Crystal, Space group, Case, Functional, Remark, Result
a-GaZnO (Ga:Zn = 1:2), -, "O atom (neighbours Ga at 1.85 Å (which has 4 O), Ga at 1.88 Å (4 O), Zn at 1.97 Å (4 O); 2.4 Å from the defect) at interstitial H (charge -1; as H on metal; nearest metals Zn at 1.6 Å, Zn at 2.0 Å, Zn at 2.4 Å, Ga at 2.5 Å and Ga at 2.9 Å)", HSE06 ΔSCF on r2SCAN geometries, "not checked against measurements; a learned potential made the glass; usually not the lowest form at this charge; includes a lasting rearrangement of the glass; without the cell's charged background, about 0.2 eV higher per unit of positive charge", O 1s core-level binding energy shift relative to the O average in the defect-free film -0.16 eV
"loss of one O atom from adsorbed HCOOH to the Mo(321) surface, leaving CHOH* and O*, at a CH2CHCH2 precoverage of 2.7 per nm²", -, 1.11 nm² surface supercell, harmonic transition-state theory on r2SCAN+rVV10//rev-vdW-DF2, the same calculation in rev-vdW-DF2 missed its lab check on clean surfaces' barriers, log10 of the forward rate coefficient in s⁻¹ at 200 °C 10.1; log10 of the forward rate coefficient in s⁻¹ at 300 °C 10.6; log10 of the forward rate coefficient in s⁻¹ at 400 °C 11.0; log10 of the backward rate constant in site⁻¹ s⁻¹ at 300 °C and unit coverages 1.9
β-Si3N4(0001) with 6.0 NH2 and 6.0 NH per nm², -, "reaction N-SiF3* + NH3 → N-SiF2(NH2)* + HF (co-reactant's ligand exchange; following N-H* + SiF4 → N-SiF3* + HF; the grafted Si is bonded to one NH of the surface), 1.50 nm² cell", HSE06-D3(BJ)//r2SCAN+rVV10 with a ωB97M-V cluster correction, not checked against measurements, E_ads before reaction (negative = bound) -0.51 eV; overall reaction energy ΔE (isolated reactants → isolated products) 0.85 eV; ΔE_rxn from separated reactants to products still adsorbed on the surface 0.16 eV; desorption energy of the gas-phase product 0.69 eV
the gas-phase protolysis Mo(NH2)3Cl2 + NH3 → Mo(NH2)4Cl + HCl, -, -, collision-limit rate theory on PBE0-D3(BJ)//ωB97X-D3(BJ), "the same calculation in ωB97M-V missed its lab check on rates; no saddle was found, and the real rate may be far lower; a second search found a slower path, over a saddle", log10 of an upper limit on the rate constant (cm³ molecule⁻¹ s⁻¹) at 100 °C in the high-pressure limit -19.8; log10 of an upper limit on the rate constant (cm³ molecule⁻¹ s⁻¹) at 200 °C in the high-pressure limit -17.3; log10 of an upper limit on the rate constant (cm³ molecule⁻¹ s⁻¹) at 300 °C in the high-pressure limit -15.7; log10 of an upper limit on the rate constant (cm³ molecule⁻¹ s⁻¹) at 400 °C in the high-pressure limit -14.5
the gas-phase dissociative electron attachment e⁻ + ZrCl4(PH3) → ZrCl3(PH3) + Cl⁻, -, -, CCSD(T)//ωB97X-D3(BJ), not checked against measurements, 0 K thermochemical threshold energy 1.20 eV
one V adatom on pristine θ-TaN(0001) with Ta termination, -, -, transition-state theory on RPBE with rev-vdW-DF2's prefactor, the same calculation in r2SCAN+rVV10 missed its lab check on barriers, adatom hop rate per path along the easy diffusion direction at 25 °C 1.6e+10 s⁻¹; adatom hop rate per path along the easy diffusion direction at 100 °C 4.3e+10 s⁻¹
hafnium diboride, "P6/mmm, hexagonal", "Ca_Hf, element-rich limits at μi = μi(pure element) or where a vacancy formation energy reaches zero, other compounds neglected", RPBE on r2SCAN geometries, not checked against measurements; may not be converged with the cell's size, dissolution energy of Ca from bulk Ca (Hf-rich) 2.54 eV; dissolution energy of Ca from bulk Ca (B-rich) -0.40 eV
carbon, "Fd-3m, cubic", "nearest-neighbor Mg_C–v_C pair, spin-3/2 defect with charge +1, near-C_2h configuration", r2SCAN on HSE06 geometries, such values missed their lab check; a state with opposed spins is lower; the ground state is unsure; not corrected for spin contamination; values under 150 MHz may be the supercell's, axial ZFS DSS from the spin-spin interaction alone -766 MHz; spin-spin ZFS parameter abs(ESS) 74 MHz